1. Tl2Mg5Ba [Immm]: r2SCAN formation enthalpy -0.2 eV/atom
2. ZrTi2S [P42/n], (110) surface: r2SCAN vacuum work function 3.3 eV
3. tristrontium dinitride [Ia-3]: HSE06 theoretical Eg (direct) 1.22 eV
4. Sc6As5S [C2/m]: r2SCAN equilibrium crystal shape (ECS) elongation 1, ECS flatness 1, weighted surface energy γ̄ (Wulff shape) 0.71 J m-2, 5 nm particle formation energy -1.574 eV/atom, sphericity of the Wulff shape 0.81
5. BaTl2O2 [R-3m]: the RPA on parting layers (on PBEsol's orbitals, with r2SCAN+rVV10's spacing and relaxation) exfoliation energy per unit area at the RPA level 18.2 meV/Å^2
6. Sc15YSr16O40 [Cm]: r2SCAN theoretical electronic band gap 4.2 eV
7. Ag2SnTe3 [Cc], (11-1) surface: r2SCAN+rVV10 (remark: perhaps lowered by a distortion) specific surface energy 0.4 J m-2
8. VHg11Mg4S16 [Fmm2]: r2SCAN+rVV10 elastic shear modulus 13 GPa, elastic modulus 37 GPa